DFT results

When the band of the Si-O stretch of O bonded to Ga and Si (mixed with the Ga-O stretch of O bonded to Ga and Si; one mode per cell) at the reacting site before the step Ga-O-H* + HfCl4 → Ga-O-HfCl3* + HCl (earlier: GaMe3 binds at O-H and loses Me as CH4, then H2O replaces the grafted group's Me with OH, releasing CH4 (twice)) on α-cristobalite SiO2(101) slab bearing 4.9 single silanols (≡Si-OH) per square nanometer of surface (cell covering 1.6 square nanometres) is calculated with GGA-PBEsol (remark: such values missed their lab check in r2SCAN+rVV10; another conformer than in r2SCAN+rVV10), the harmonic wavenumber is 1045 cm-1.
We ran ωB97M-V/C-PCM//B3LYP-D4 on the reaction of H3O⁺(aq) with the GaN model cluster Ga(OH)F(H2O)-NHGa(OH)2(H2O) that hydrolyzes the Ga–N bond (3 extra explicit H2O, [etchant] = 1 M, hydrolysis pathway) (remark: this method missed its lab check; the metal has fewer neighbors than in many solids, so may react far more easily than its film; the metal may hold too few waters; ωB97M-V's barriers on metals are below measured ones; forms with a further bridge, which can be much lower, were left out) and found that its Gibbs energy barrier at 25 °C (largest rise from the reactants or any minimum reached first) is 64.2 kJ/mol and its log10 of the Eyring rate per bond in s⁻¹ (25 °C, 1 mol/L of etchant) is 1.6.
We ran r2SCAN+rVV10 on polar orthorhombic (Pca21) HfO2 with La on 6.25% of the cation sites and compensating vacancies on 1.56% of the O sites ((111) film at +1% biaxial strain, one quasi-random Hf30La2O63 cell, uniform polarization reversal with oxygen crossing the cation planes, through Pbcm) and found that its mean travel of the anions relative to the cations is 0.719 Å and its effective charge of an anion over its travel is -2.04 e.
We ran r2SCAN+rVV10 on the reaction Zn-O + H2 → Zn-H + H-O of one molecule with one Zn-O bond in amorphous Zn2SiO4 (at one 2.01 Å bond picked for a low product, with the attacked Zn bonded to 5 O, and the leaving O to 1 Si and 2 Zn at angles of 95° and 140° to the bond) (remark: not checked against measurements; a learned potential made the glass; the search is unsure in glasses with a metal) and found that its energy of the molecule beside the bond before it reacts (relative to the free gas and the empty glass) is -0.13 eV.